DFT results

| compound | space group | system | functional | result |
|---|---|---|---|---|
| BiCrTeO6 | P-31c | - | r2SCAN+U | mean onsite force constant of the bismuth atoms 136 N/m; mean onsite force constant of the chromium atoms 386 N/m; mean onsite force constant of the tellurium atoms 709 N/m; mean onsite force constant of the oxygen atoms 217 N/m |
| Sr2CaS3 | P-3m1 | at 300 K | r2SCAN+rVV10 | phonon thermal conductivity (κ_ph) 8.3 W/m-K; κ_lat without phonon-isotope scattering 8.5 W/m-K; κ_lat (grain size 100 nm) 5.2 W/m-K; thermal diffusivity of the lattice 5.5 mm²/s; C_V/V 1.51 MJ/(m³ K); heat-capacity-weighted relative anharmonic linewidth (% of phonon frequency) 0.89 |